Within GAM, TiVC (P21/m) is found to have an average DOS within approximately ±0.2 eV of the Fermi level of 0.775 states/eV per atom.
Within PET-OMAD-S (machine-learned potential), Al1 C1 N1 Nb3 (P-3m1, trigonal) is found to have a volume of 13.0 A^3/atom.
ordered Mg0.25Cd0.5Hg0.25Te (P-42m, tetragonal) (at 2 GPa) was studied in MACE-MPA-0 (machine-learned potential), where its softest optical mode frequency at q = 0 (negative if unstable) equals 17.33 cm⁻¹.
cobalt digermanide (Pnnm, orthorhombic) was studied in PET-OMat-S (machine-learned potential), where its formation enthalpy equals -0.07 eV atom⁻¹.